First-principles data

formula  space group  case  functional  remark  result  measured
monoclinic BiSbSeTe$_{2}$  No. 12  -  PET-MAD-S 1.6+D3(BJ) (machine-learned potential)  -  cell volume per atom 32 Å³ per atom  -
pyrite-type PtSb2  Pa-3  Ir substituting for Pt, 1 in 8  DFT (PBEsol)  -  substitutional energy 0.5 eV  -
triclinic AlBNAs  No. 1  neutral N monovacancy, supercell of 36 atoms  DFT (PBEsol)  -  density of states within about 0.4 eV of the Fermi energy 0.159 states/eV per atom  -
NiRuSi4  P4/mmm  -  PET-OMat-S (machine-learned potential)  -  cell volume per atom 14 Å³ per atom  -
M'-type YTaO$_{4}$  -  N substitutional on O (3-fold site), with 12.5% nitrogen  r2SCAN meta-GGA  -  total magnetic moment per cell 1 Bohr magnetons; max. atomic spin moment m$_{s}$ 0.595 Bohr magnetons  -
In4AsP2Sb  P-42m  -  PET-MAD-S 1.6 (machine-learned potential)  -  incompressibility 57 GPa  -
tetragonal CuAgAl$_{2}$Se$_{4}$  No. 82  neutral Al monovacancy (site 1 of 2), 32-atom host supercell, chemical potentials taken from the elemental phases  PBE+D3(BJ)  doubtful: it includes the strain energy of another functional's geometry  formation energy 3.3 eV  -
cubic CsKSe  No. 216  (110) face, slab thickness = 14.2 Å  revTPSS  -  ionisation energy 3.3 eV  -
rhombohedral InBP$_{2}$  No. 160  (11$\bar{2}$0) face, slab thickness = 3.7 Å  rev-vdW-DF2  -  ionisation energy 5.6 eV  -
rhombohedral Ti$_{8}$C$_{5}$  No. 166  neutral N interstitial, supercell of 26 atoms  r2SCAN meta-GGA  doubtful: the average over energy may be far from the value at the Fermi level itself, and can even change the other way  density of states within about 0.4 eV of the Fermi energy 0.433 states/eV per atom  -
ScIn2Al3N6  P3m1  Zn substituting for In (site 1 of 2), 1 in 6  PET-OMat-S (machine-learned potential)  -  substitutional energy 0.6 eV  -
rhombohedral In$_{3}$Al$_{2}$PAs$_{4}$  No. 160  (11$\bar{2}$0) face, slab thickness = 8.4 Å  DFT (PBEsol)  -  ionisation energy 5.1 eV  -
SnSe2  Fd-3m  -  PBEsol+D3(BJ)  -  computed bandgap 0.3 eV  SnSe2 (P-3m1): band gap = 1.0 eV
rhombohedral Cs$_{3}$RbBr$_{2}$I$_{2}$  No. 166  -  DFT (PBEsol)  -  cell volume per atom 49 Å³ per atom  -
CdI2-type PtSe$_{2}$  -  neutral Pt monovacancy, (0001) biaxial strain ε = -2%, 27-atom cell, Se-rich limit  SevenNet-0 (machine-learned potential)  doubtful: it includes the strain energy of another functional's geometry  formation energy 0.4 eV  -
orthorhombic FePtNi$_{2}$  No. 65  -  DFT (PBEsol)  -  formation energy -0.1 eV atom⁻¹  -